We ran r2SCAN+rVV10 on GeSO4 [Pnma] and found that its heat of formation is -1.39 eV atom⁻¹.